* monoclinic Ca3PuN4 (C2/m, no. 12): r²SCAN shortest Pu–N distance 1.97 Å, shortest Ca–N distance 2.42 Å
* Na2CuMgBr5 (Cmc21): r2SCAN+rVV10 shortest Cu–Br distance 2.36 Å, shortest Mg–Br distance 2.62 Å, shortest Na–Br distance 2.94 Å
* ScZr12Zn3 (P4/mmm): r²SCAN shortest Zr–Zr distance 3.05 Å, shortest Zr–Zn distance 3.06 Å, shortest Sc–Zr distance 3.11 Å
* monoclinic Ca3PaNp2N6 (C2/m, no. 12): r²SCAN shortest Pa–N distance 2.34 Å, shortest Np–N distance 2.42 Å, shortest Ca–N distance 2.57 Å
* cubic Hf4Bi3 (I-43d, no. 220): r²SCAN shortest Hf–Bi distance 3.02 Å
* Gd2Cu2In (P4/mbm): r²SCAN shortest Cu–Cu distance 2.52 Å, shortest Gd–Cu distance 2.92 Å, shortest Cu–In distance 2.99 Å
* monoclinic Rb5P3O10 (C2/c, no. 15): r²SCAN shortest P–O distance 1.50 Å, shortest Rb–O distance 2.73 Å
* CsGeNbS5 (P-1): r2SCAN+rVV10 shortest Ge–S distance 2.19 Å, shortest Nb–S distance 2.29 Å, shortest Cs–S distance 3.51 Å
* monoclinic V2Pd4Au3 (C2/m, no. 12): r²SCAN shortest Pd–Pd distance 2.73 Å, shortest V–Pd distance 2.73 Å, shortest Pd–Au distance 2.78 Å
* orthorhombic C2H2ClN3 (Pca2_1, no. 29): r2SCAN+rVV10 shortest H–N distance 1.04 Å, shortest C–H distance 1.08 Å, shortest C–N distance 1.32 Å, shortest C–Cl distance 1.70 Å
* tetragonal Ca2PdPt3Al4 (P-4m2, no. 115): r²SCAN shortest Pt–Al distance 2.47 Å, shortest Pd–Al distance 2.49 Å, shortest Ca–Pt distance 3.28 Å
* tetragonal SrLa5Zn4 (P4/mmm, no. 123): r²SCAN shortest La–Zn distance 3.18 Å, shortest Sr–Sr distance 3.81 Å
* Rb3DyCl6 (P21/c): r2SCAN+rVV10 shortest Dy–Cl distance 2.63 Å, shortest Rb–Cl distance 3.16 Å
* monoclinic ordered Rb0.4K0.6Br (C2/m, no. 12): r2SCAN+rVV10 shortest K–Br distance 3.10 Å, shortest Rb–Br distance 3.49 Å
* Mn2FeGaN (C2/m): r²SCAN shortest Fe–N distance 1.93 Å, shortest Mn–N distance 1.97 Å, shortest Mn–Ga distance 2.69 Å
* Mn2Au5 (C2/m): r²SCAN shortest Au–Au distance 2.81 Å, shortest Mn–Au distance 2.82 Å